With r²SCAN+rVV10, we obtain for MgZn₅CdS₇ (Cm) a harmonic average of the effective mass of holes over crystal directions of 0.519 m₀.
With GGA-PBEsol, we obtain for Mg₂BeHgTe₄ (P-42m) a harmonic average of the effective mass of holes over crystal directions of 0.252 m₀, a Voigt–Reuss–Hill shear modulus of 16.15 GPa, a VRH-averaged elastic modulus E of 42.99 GPa, a highest zone-center phonon frequency of the computed cell of 417.8 cm-1, an alloy formation enthalpy from the P-43m parent compounds Be₃HgTe₄ and Mg₃HgTe₄ of 11.48 meV atom⁻¹ and a Poisson's ratio (Voigt–Reuss–Hill average) of 0.331.
Calculations on NaScAg2Cl6 (R3) with rev-vdW-DF2 (remark: doubtful) yield a harmonic average of the effective mass of holes over crystal directions of 2.890 m₀.
With r²SCAN, we obtain for Ag₂MnZrSe₄ (Fmm2) a harmonic average of the effective mass of holes over crystal directions of 0.892 m₀, a Voigt–Reuss–Hill shear modulus of 8.65 GPa, a VRH-averaged elastic modulus E of 24.55 GPa, a highest zone-center phonon frequency of the computed cell of 262.5 cm-1, a maximum local spin moment of 4.416 Bohr magnetons and a Poisson's ratio (Voigt–Reuss–Hill average) of 0.420.
Calculations on K₂PtTe₂ (Cmc2₁) with TM (remark: doubtful) yield a harmonic average of the effective mass of holes over crystal directions of 1.640 m₀.
With r²SCAN, we obtain for ordered Sc₀.₅Ga₀.₂₅Al₀.₂₅N (P4/mmm) a harmonic average of the effective mass of holes over crystal directions of 0.306 m₀.
Calculations on Ag₄TiTe₄ (I-42m) with optB88-vdW yield a harmonic average of the effective mass of holes over crystal directions of 0.769 m₀.
With SOGGA11, we obtain for MnReGa₂Si₂ (Imma) a harmonic average of the effective mass of holes over crystal directions of 1.083 m₀ and an alloy formation enthalpy from the P4/nmm parent compounds ReGaSi and MnGaSi of 11.93 meV atom⁻¹.
With r²SCAN, we obtain for ScCuSnS3 (Ama2) a harmonic average of the effective mass of holes over crystal directions of 0.498 m₀.
With r²SCAN+rVV10+SOC, we obtain for K₄CaSnSe₂Te₂ (Pm) a harmonic average of the effective mass of holes over crystal directions of 1.419 m₀.
With TPSS, we obtain for B₃N₂Sb (R32) a harmonic average of the effective mass of holes over crystal directions of 1.507 m₀.
Calculations on Ca₃PbS₄ (P4/mmm) with mBJ yield a harmonic average of the effective mass of holes over crystal directions of 0.229 m₀.
With HSE, we obtain for Ba4Ge2SeS7 (P1) (remark: doubtful) a harmonic average of the effective mass of holes over crystal directions of 0.573 m₀.
Calculations on BaSrMgAs₂ (Cm) with r²SCAN yield a harmonic average of the effective mass of holes over crystal directions of 0.466 m₀, a highest zone-center phonon frequency of the computed cell of 269.6 cm-1 and an alloy formation enthalpy from the Cmc21 parent compounds Ba₂MgAs₂ and Sr₂MgAs₂ of 8.808 meV atom⁻¹.
Calculations on K₂RbSc₃Se₆ (Cm) with AK13 (remark: doubtful) yield a harmonic average of the effective mass of holes over crystal directions of 0.640 m₀.
Calculations on SrZrGe2O7 (C2) with MS2 yield a harmonic average of the effective mass of holes over crystal directions of 2.098 m₀.
With TASK, we obtain for PbAg₂S₂ (P-3m1) a harmonic average of the effective mass of holes over crystal directions of 0.945 m₀.
With TASK, we obtain for ZnIn2PbCl6 (R3) a harmonic average of the effective mass of holes over crystal directions of 2.527 m₀.
Calculations on K2LiYI6 (R3) with GGA-PBEsol yield a harmonic average of the effective mass of holes over crystal directions of 0.698 m₀, a Voigt–Reuss–Hill shear modulus of 5.28 GPa, a VRH-averaged elastic modulus E of 14.18 GPa, an elastic stiffness coefficient c11 of 24.83 GPa and an elastic stiffness coefficient c12 of 14.70 GPa.
Calculations on Cd₂HgSTe₂ (Imm2) with TASK yield a harmonic average of the effective mass of holes over crystal directions of 0.233 m₀.
With r²SCAN+D3(BJ), we obtain for MgZn5Se6 (Cm) a harmonic average of the effective mass of holes over crystal directions of 0.340 m₀ and an alloy formation enthalpy from the R3m parent compounds MgSe and ZnSe of 8.918 meV atom⁻¹.
Calculations on K₆PbGeSe₆ (Cm) with TASK (remark: doubtful) yield a harmonic average of the effective mass of holes over crystal directions of 0.863 m₀.
With r²SCAN, we obtain for CuSc3As2Te2 (P-4m2) a harmonic average of the effective mass of holes over crystal directions of 0.898 m₀.
Calculations on LiInSn₂O₆ (R3) with GGA-PBEsol (remark: doubtful) yield a harmonic average of the effective mass of holes over crystal directions of 1.834 m₀.
With r²SCAN, we obtain for Hg₃NBr₃ (Pm) a harmonic average of the effective mass of holes over crystal directions of 0.986 m₀.
Calculations on SnC₇ (P-43m) with r²SCAN yield a harmonic average of the effective mass of holes over crystal directions of 0.346 m₀ and an alloy formation energy referenced to the Fd-3m phases of carbon and tin of 1353 meV atom⁻¹.
Calculations on BaAlGaO4 (Cc) with PBEsol+D3 yield a harmonic average of the effective mass of holes over crystal directions of 1.549 m₀ and an alloy formation enthalpy from the Ama2 parent compounds BaAl₂O₄ and BaGa₂O₄ of 7.985 meV atom⁻¹.
With TASK, we obtain for BaCaCdSe3 (Cmcm) a harmonic average of the effective mass of holes over crystal directions of 0.607 m₀.
Calculations on Ba₂CdF₆ (Immm) with r²SCAN (remark: doubtful) yield a harmonic average of the effective mass of holes over crystal directions of 4.785 m₀.
Calculations on CaGe₂Te₃ (Immm) with r²SCAN yield a harmonic average of the effective mass of holes over crystal directions of 0.107 m₀.
With r²SCAN, we obtain for Ag2SnGeCl6 (R3) (remark: doubtful: two programs disagree under PBEsol) a harmonic average of the effective mass of holes over crystal directions of 1.528 m₀.
Calculations on BaMg₃O₄ (Cmmm) with r²SCAN (remark: doubtful) yield a harmonic average of the effective mass of holes over crystal directions of 1.056 m₀.